Relaxed structures from a DFT study of interstitial Ge at the 90° Shockley partial in Si (Fd-3m)

They can include metastable forms and reference structures, such as a clean host or a free molecule. Learned potentials proposed many of the starting structures, and made any amorphous part.

The defect in the dipole's cell (GeSi576, charge -2), relaxed in r2SCAN:
577
Lattice="18.8433 -18.9121 -0.0004 21.0148 18.9121 -0.0003 0 0 15.3992" pbc="T T T"
Si 16.454 -12.991 0.031
Si 23.083 -12.996 0.043
Si 18.668 -12.208 0.031
Si 25.254 -12.162 0.041
Si 11.935 -9.85 0.02
Si 25.218 -9.831 0
Si 7.477 -6.668 0.04
Si 9.704 -5.793 0.039
Si 30.745 5.746 0.007
Si 32.949 6.672 0.027
Si 26.258 9.046 0.003
Si 28.499 9.844 0.022
Si 15.151 12.197 -0.001
Si 21.754 12.208 0.02
Si 17.336 13.003 0.006
Si 23.971 12.993 0.035
Si 17.241 15.354 0.032
Si 21.011 -16.155 0.083
Si 16.549 -15.353 0.062
Si 9.695 -3.377 0.061
Si 5.069 -2.752 0.092
Si 37.924 -0.389 0.121
Si 35.649 0.405 0.124
Si 35.347 2.769 0.069
Si 8.65 2.899 0.127
Si 30.715 3.259 0.082
Si 4.342 3.565 0.093
Si 23.873 15.354 0.068
Si 19.416 16.165 0.055
Si 4.747 -0.395 0.243
Si 2.493 0.401 0.162
Si 9.097 0.62 0.524
Si 30.532 0.498 1.183
Si 11.361 0.631 1.428
Si 15.731 -0.396 1.708
Si 13.143 -3.476 1.827
Si 15.44 -2.742 1.831
Si 28.65 -0.618 1.814
Si 22.334 -0.391 1.836
Si 17.988 0.394 1.786
Si 24.563 0.4 1.839
Si 18.28 2.743 1.832
Si 11.777 2.914 1.788
Si 13.991 3.6 1.811
Si 14.053 5.939 1.85
Si 21.935 -9.856 1.925
Si 15.299 -9.828 1.921
Si 28.52 -9.791 1.879
Si 24.128 -9.053 1.922
Si 10.812 -9.033 1.945
Si 17.525 -9.049 1.917
Si 30.731 -6.781 1.879
Si 17.552 -6.69 1.883
Si 24.134 -6.715 1.894
Si 13.079 -5.857 1.877
Si 19.778 -5.903 1.885
Si 26.333 -5.949 1.878
Si 32.879 -5.887 1.9
Si 26.384 -3.621 1.866
Si 19.878 -3.546 1.857
Si 32.797 -3.519 1.903
Si 28.592 -2.937 1.868
Si 22.105 -2.744 1.865
Si 24.953 2.737 1.873
Si 20.517 3.546 1.855
Si 27.258 3.473 1.879
Si 27.347 5.85 1.902
Si 20.633 5.905 1.878
Si 29.616 6.601 1.925
Si 16.258 6.71 1.866
Si 22.868 6.693 1.893
Si 9.688 6.805 1.869
Si 29.613 9.008 1.944
Si 16.276 9.057 1.891
Si 22.901 9.057 1.916
Si 11.905 9.816 1.877
Si 25.134 9.839 1.93
Si 18.476 9.856 1.906
Si 18.436 12.211 1.93
Si 20.637 13.002 1.945
Si 17.694 -16.145 1.991
Si 19.891 -15.355 1.998
Si 13.106 -12.983 1.951
Si 19.783 -13 1.961
Si 15.327 -12.192 1.95
Si 21.979 -12.207 1.962
Si 10.824 -6.629 1.952
Si 6.321 -5.894 1.969
Si 6.249 -3.521 2.003
Si 34.983 -2.769 1.962
Si 8.468 -2.652 2.02
Si 39.015 0.406 2.038
Si 5.445 2.768 2.027
Si 34.197 3.569 1.992
Si 7.571 3.663 2.039
Si 7.511 5.994 1.972
Si 25.109 12.21 1.955
Si 20.533 15.359 1.975
Si 22.733 16.148 1.996
Si 1.413 -0.403 2.068
Si 34.588 -0.439 2.063
Si 31.976 2.687 2.06
Si 5.821 0.421 2.188
Si 8.095 -0.313 2.38
Si 32.381 0.4 2.513
Si 12.37 -0.304 3.426
Si 14.661 0.407 3.607
Si 12.021 -2.647 3.742
Si 19.05 -0.401 3.728
Si 27.803 0.329 3.741
Si 14.995 2.751 3.73
Si 10.775 3.763 3.739
Si 18.633 -9.845 3.847
Si 25.224 -9.825 3.85
Si 20.845 -9.055 3.846
Si 14.165 -9.048 3.842
Si 27.419 -9.046 3.809
Si 14.192 -6.669 3.808
Si 20.868 -6.698 3.815
Si 27.415 -6.727 3.802
Si 29.636 -6.049 3.799
Si 16.443 -5.903 3.803
Si 23.077 -5.899 3.816
Si 29.635 -3.746 3.791
Si 16.539 -3.541 3.766
Si 23.169 -3.546 3.793
Si 18.796 -2.754 3.778
Si 25.381 -2.762 3.789
Si 25.583 -0.412 3.775
Si 21.292 0.408 3.766
Si 28.362 2.651 3.804
Si 21.598 2.757 3.783
Si 17.217 3.54 3.758
Si 23.862 3.542 3.8
Si 17.324 5.897 3.786
Si 23.974 5.905 3.818
Si 10.781 6.068 3.781
Si 13 6.747 3.78
Si 19.541 6.697 3.804
Si 26.234 6.666 3.829
Si 13 9.067 3.801
Si 19.572 9.056 3.827
Si 21.789 9.846 3.842
Si 15.188 9.869 3.806
Si 15.145 12.214 3.817
Si 21.017 -16.153 3.927
Si 16.558 -15.352 3.912
Si 16.457 -12.991 3.878
Si 23.087 -12.992 3.892
Si 18.67 -12.205 3.881
Si 25.257 -12.157 3.891
Si 11.928 -9.853 3.87
Si 7.476 -6.666 3.888
Si 9.704 -5.793 3.888
Si 9.694 -3.376 3.91
Si 5.072 -2.753 3.938
Si 31.753 -2.832 3.899
Si 35.363 2.76 3.906
Si 30.706 3.382 3.923
Si 4.347 3.567 3.94
Si 30.716 5.79 3.884
Si 32.949 6.663 3.877
Si 26.258 9.046 3.853
Si 28.498 9.846 3.868
Si 21.756 12.206 3.865
Si 17.335 13.004 3.857
Si 23.972 12.991 3.882
Si 17.236 15.353 3.889
Si 23.877 15.352 3.913
Si 19.415 16.163 3.9
Si 37.944 -0.39 3.961
Si 2.506 0.403 3.991
Si 35.677 0.397 3.965
Si 8.65 2.899 3.977
Si 4.755 -0.395 4.081
Si 31.296 -0.571 4.379
Si 9.095 0.621 4.374
Si 11.357 0.632 5.278
Si 29.056 -0.591 5.452
Si 15.73 -0.395 5.563
Si 17.987 0.395 5.645
Si 11.775 2.913 5.638
Si 28.52 -9.791 5.73
Si 30.734 -6.777 5.73
Si 17.551 -6.694 5.734
Si 24.161 -6.69 5.742
Si 13.079 -5.855 5.727
Si 19.781 -5.903 5.737
Si 26.366 -5.917 5.727
Si 26.427 -3.579 5.711
Si 13.141 -3.474 5.678
Si 19.885 -3.544 5.709
Si 28.645 -2.887 5.699
Si 15.438 -2.741 5.683
Si 22.117 -2.741 5.719
Si 22.358 -0.388 5.7
Si 24.599 0.405 5.716
Si 18.28 2.744 5.683
Si 24.962 2.746 5.726
Si 20.517 3.547 5.709
Si 27.271 3.479 5.741
Si 13.989 3.601 5.661
Si 14.053 5.94 5.7
Si 20.633 5.906 5.729
Si 16.257 6.714 5.708
Si 22.869 6.694 5.746
Si 9.688 6.804 5.719
Si 16.276 9.061 5.726
Si 11.903 9.819 5.727
Si 17.715 -16.138 5.834
Si 19.907 -15.347 5.846
Si 13.095 -13.019 5.804
Si 19.795 -12.991 5.809
Si 15.321 -12.21 5.799
Si 21.99 -12.196 5.811
Si 15.292 -9.84 5.77
Si 21.949 -9.842 5.774
Si 17.522 -9.056 5.767
Si 10.813 -9.028 5.797
Si 24.143 -9.034 5.771
Si 10.823 -6.624 5.803
Si 32.914 -5.965 5.767
Si 6.32 -5.893 5.818
Si 32.854 -3.633 5.796
Si 34.992 -2.755 5.822
Si 34.186 3.521 5.825
Si 27.339 5.858 5.761
Si 7.511 5.995 5.822
Si 29.598 6.631 5.799
Si 29.608 9.032 5.8
Si 22.9 9.057 5.767
Si 25.134 9.837 5.782
Si 18.478 9.852 5.752
Si 18.441 12.204 5.775
Si 25.109 12.21 5.805
Si 20.641 12.999 5.79
Si 20.54 15.355 5.817
Si 22.739 16.148 5.839
Si 6.247 -3.52 5.853
Si 8.466 -2.652 5.869
Si 1.446 -0.4 5.901
Si 34.658 -0.401 5.936
Si 39.068 0.416 5.857
Si 31.963 2.655 5.853
Si 5.444 2.768 5.876
Si 7.57 3.663 5.888
Si 5.816 0.421 6.036
Si 8.091 -0.313 6.229
Si 32.379 0.32 6.164
Si 12.363 -0.304 7.275
Si 28.121 0.285 7.519
Si 14.651 0.408 7.456
Si 29.643 -6.03 7.649
Si 29.655 -3.722 7.64
Si 16.54 -3.539 7.615
Si 23.205 -3.525 7.641
Si 18.798 -2.751 7.627
Si 25.429 -2.729 7.635
Si 12.017 -2.647 7.592
Si 19.061 -0.399 7.583
Si 25.783 -0.387 7.572
Si 21.313 0.405 7.625
Si 14.991 2.751 7.579
Si 21.604 2.757 7.636
Si 17.213 3.544 7.604
Si 10.773 3.761 7.589
Si 17.322 5.901 7.632
Si 10.78 6.066 7.631
Si 12.998 6.747 7.63
Si 16.469 -12.983 7.726
Si 23.089 -12.989 7.742
Si 18.681 -12.197 7.728
Si 25.26 -12.153 7.741
Si 11.93 -9.851 7.72
Si 18.642 -9.837 7.696
Si 25.229 -9.819 7.7
Si 14.167 -9.048 7.692
Si 20.855 -9.044 7.694
Si 27.424 -9.038 7.659
Si 7.472 -6.66 7.742
Si 14.192 -6.668 7.657
Si 20.884 -6.686 7.664
Si 27.425 -6.716 7.654
Si 16.444 -5.902 7.653
Si 23.098 -5.881 7.664
Si 9.702 -5.791 7.739
Si 31.802 -2.877 7.744
Si 28.411 2.648 7.654
Si 30.745 3.391 7.747
Si 23.87 3.54 7.656
Si 30.723 5.801 7.729
Si 23.973 5.904 7.673
Si 19.539 6.698 7.654
Si 26.231 6.664 7.691
Si 32.957 6.664 7.729
Si 26.256 9.047 7.709
Si 13.001 9.068 7.651
Si 19.571 9.056 7.676
Si 15.202 9.835 7.661
Si 21.788 9.847 7.692
Si 28.494 9.855 7.726
Si 15.173 12.165 7.681
Si 21.755 12.207 7.715
Si 17.349 12.996 7.704
Si 23.971 12.993 7.731
Si 17.258 15.346 7.732
Si 19.436 16.157 7.746
Si 21.018 -16.151 7.78
Si 16.577 -15.342 7.752
Si 9.691 -3.375 7.761
Si 5.071 -2.751 7.788
Si 38.04 -0.388 7.782
Si 2.504 0.404 7.845
Si 35.824 0.42 7.778
Si 35.387 2.765 7.75
Si 8.648 2.898 7.826
Si 4.348 3.57 7.792
Si 23.876 15.354 7.762
Si 4.753 -0.393 7.934
Si 31.373 -0.594 8.071
Si 9.088 0.62 8.226
Si 11.352 0.63 9.13
Si 29.216 -0.574 9.431
Si 15.722 -0.395 9.407
Si 13.139 -3.475 9.527
Si 15.436 -2.742 9.531
Si 22.439 -0.388 9.529
Si 17.976 0.4 9.484
Si 24.724 0.386 9.533
Si 18.275 2.749 9.53
Si 11.774 2.911 9.489
Si 13.987 3.6 9.511
Si 14.052 5.939 9.55
Si 15.335 -12.198 9.647
Si 15.3 -9.831 9.62
Si 21.952 -9.837 9.624
Si 28.521 -9.792 9.578
Si 10.813 -9.03 9.648
Si 17.529 -9.049 9.615
Si 24.147 -9.026 9.62
Si 30.734 -6.77 9.58
Si 17.557 -6.687 9.582
Si 24.171 -6.68 9.592
Si 32.93 -5.994 9.609
Si 13.078 -5.856 9.577
Si 19.789 -5.897 9.583
Si 26.377 -5.897 9.577
Si 32.877 -3.674 9.641
Si 26.456 -3.552 9.566
Si 19.894 -3.538 9.553
Si 28.681 -2.859 9.563
Si 22.131 -2.735 9.559
Si 24.986 2.737 9.574
Si 27.294 3.45 9.597
Si 20.514 3.55 9.555
Si 27.349 5.838 9.612
Si 20.629 5.909 9.579
Si 29.603 6.626 9.649
Si 16.26 6.702 9.562
Si 22.865 6.697 9.597
Si 9.688 6.803 9.568
Si 16.283 9.043 9.585
Si 29.608 9.029 9.649
Si 22.898 9.06 9.618
Si 11.902 9.824 9.576
Si 18.48 9.85 9.604
Si 25.131 9.843 9.633
Si 18.446 12.203 9.628
Si 20.644 12.999 9.644
Si 17.709 -16.138 9.688
Si 19.904 -15.346 9.697
Si 13.114 -13.002 9.656
Si 19.796 -12.989 9.66
Si 21.991 -12.193 9.66
Si 10.822 -6.625 9.652
Si 6.316 -5.888 9.671
Si 6.244 -3.516 9.705
Si 35.009 -2.769 9.656
Si 8.463 -2.651 9.721
Si 34.818 -0.401 9.702
Si 32.637 0.38 9.68
Si 39.072 0.416 9.727
Si 32.011 2.674 9.661
Si 5.443 2.768 9.728
Si 34.215 3.544 9.671
Si 7.569 3.662 9.739
Si 7.51 5.994 9.671
Si 25.105 12.214 9.656
Si 20.545 15.355 9.672
Si 22.742 16.149 9.693
Si 1.448 -0.398 9.764
Si 5.809 0.42 9.892
Si 8.086 -0.313 10.083
Si 12.364 -0.304 11.126
Si 14.653 0.408 11.306
Si 12.018 -2.647 11.443
Ge 31.402 -0.509 11.434
Si 19.062 -0.399 11.407
Si 28.168 0.264 11.434
Si 21.314 0.405 11.428
Si 14.992 2.751 11.429
Si 10.773 3.761 11.439
Si 18.64 -9.839 11.545
Si 25.227 -9.821 11.548
Si 14.168 -9.048 11.541
Si 20.853 -9.046 11.543
Si 27.422 -9.04 11.505
Si 14.193 -6.668 11.506
Si 20.881 -6.688 11.512
Si 27.424 -6.719 11.5
Si 29.641 -6.023 11.502
Si 16.445 -5.902 11.501
Si 23.093 -5.884 11.512
Si 29.664 -3.714 11.501
Si 16.542 -3.539 11.461
Si 23.197 -3.527 11.486
Si 31.813 -2.868 11.54
Si 18.8 -2.751 11.47
Si 25.415 -2.728 11.483
Si 25.799 -0.388 11.475
Si 28.42 2.637 11.532
Si 21.604 2.756 11.475
Si 17.214 3.544 11.458
Si 23.87 3.538 11.493
Si 17.321 5.901 11.49
Si 23.976 5.902 11.517
Si 10.78 6.066 11.48
Si 12.997 6.747 11.479
Si 19.539 6.698 11.506
Si 26.235 6.663 11.534
Si 12.999 9.068 11.499
Si 19.571 9.056 11.53
Si 15.204 9.825 11.514
Si 21.787 9.848 11.545
Si 15.176 12.152 11.532
Si 21.013 -16.152 11.633
Si 16.568 -15.344 11.609
Si 16.467 -12.983 11.579
Si 23.087 -12.991 11.592
Si 18.679 -12.198 11.579
Si 25.258 -12.155 11.59
Si 11.931 -9.852 11.57
Si 7.472 -6.66 11.59
Si 9.702 -5.792 11.589
Si 9.691 -3.375 11.611
Si 5.069 -2.751 11.643
Si 35.375 2.767 11.611
Si 30.753 3.371 11.581
Si 4.344 3.568 11.642
Si 30.73 5.785 11.57
Si 32.958 6.663 11.577
Si 26.257 9.046 11.553
Si 28.495 9.853 11.575
Si 21.754 12.209 11.571
Si 17.348 12.995 11.555
Si 23.97 12.995 11.585
Si 17.256 15.347 11.582
Si 23.874 15.355 11.618
Si 19.432 16.159 11.6
Si 38.021 -0.386 11.653
Si 2.492 0.402 11.712
Si 35.798 0.416 11.653
Si 8.648 2.898 11.677
Si 4.745 -0.394 11.793
Si 9.09 0.619 12.076
Si 11.354 0.631 12.98
Si 15.733 -0.395 13.253
Si 17.992 0.395 13.327
Si 24.598 0.399 13.339
Si 32.506 0.373 13.333
Si 11.775 2.912 13.339
Si 28.517 -9.794 13.427
Si 30.728 -6.776 13.429
Si 17.552 -6.692 13.431
Si 24.141 -6.711 13.442
Si 32.921 -5.995 13.448
Si 13.079 -5.856 13.427
Si 19.781 -5.903 13.431
Si 26.341 -5.947 13.425
Si 26.377 -3.62 13.41
Si 13.142 -3.475 13.375
Si 19.885 -3.544 13.4
Si 28.58 -2.953 13.419
Si 15.44 -2.741 13.379
Si 22.116 -2.741 13.406
Si 22.358 -0.388 13.359
Si 18.281 2.745 13.38
Si 24.964 2.737 13.418
Si 20.519 3.546 13.402
Si 27.273 3.465 13.445
Si 13.988 3.6 13.361
Si 14.052 5.939 13.399
Si 20.632 5.906 13.428
Si 16.257 6.711 13.42
Si 22.868 6.693 13.444
Si 9.686 6.802 13.417
Si 16.277 9.056 13.448
Si 11.899 9.819 13.425
Si 17.699 -16.142 13.544
Si 19.895 -15.353 13.55
Si 13.102 -13.005 13.509
Si 19.787 -12.997 13.511
Si 15.326 -12.204 13.498
Si 21.982 -12.204 13.511
Si 21.939 -9.852 13.474
Si 15.296 -9.835 13.471
Si 17.524 -9.054 13.465
Si 10.812 -9.032 13.498
Si 24.132 -9.049 13.47
Si 10.824 -6.628 13.501
Si 6.319 -5.892 13.521
Si 32.861 -3.676 13.451
Si 34.989 -2.772 13.502
Si 28.981 -0.667 13.48
Si 34.704 -0.413 13.542
Si 31.975 2.665 13.517
Si 34.185 3.54 13.53
Si 27.35 5.848 13.454
Si 7.509 5.993 13.521
Si 29.611 6.613 13.498
Si 29.609 9.016 13.494
Si 22.9 9.057 13.467
Si 25.133 9.839 13.481
Si 18.478 9.853 13.457
Si 18.44 12.206 13.482
Si 25.107 12.211 13.506
Si 20.638 13.002 13.498
Si 20.536 15.359 13.528
Si 22.735 16.15 13.548
Si 6.246 -3.519 13.556
Si 8.465 -2.652 13.572
Si 1.421 -0.4 13.631
Si 39.031 0.41 13.607
Si 5.442 2.767 13.578
Si 7.569 3.662 13.589
Si 5.811 0.42 13.743
Si 8.089 -0.313 13.933
Si 31.044 -0.673 14.716
Si 12.371 -0.305 14.974
Si 14.662 0.407 15.153
Si 29.611 -3.764 15.342
Si 23.16 -3.553 15.342
Si 16.542 -3.539 15.312
Si 18.799 -2.752 15.322
Si 25.369 -2.774 15.337
Si 31.727 -2.849 15.304
Si 12.021 -2.647 15.292
Si 19.055 -0.4 15.266
Si 25.549 -0.422 15.289
Si 27.762 0.289 15.259
Si 21.3 0.407 15.292
Si 14.995 2.751 15.278
Si 21.601 2.756 15.328
Si 17.217 3.54 15.307
Si 23.865 3.539 15.343
Si 10.775 3.763 15.289
Si 17.324 5.898 15.339
Si 10.781 6.068 15.33
Si 12.999 6.747 15.329
Si 12.999 9.068 15.349
Si 18.631 -9.848 15.396
Si 20.842 -9.058 15.394
Si 27.413 -9.054 15.357
Si 14.169 -9.043 15.391
Si 14.196 -6.666 15.356
Si 20.863 -6.702 15.363
Si 27.403 -6.738 15.352
Si 29.622 -6.062 15.359
Si 16.446 -5.899 15.351
Si 23.071 -5.905 15.363
Si 28.37 2.609 15.374
Si 23.977 5.902 15.367
Si 19.54 6.697 15.355
Si 26.235 6.665 15.379
Si 19.571 9.056 15.38
Si 21.788 9.847 15.394
Si 15.192 9.857 15.375
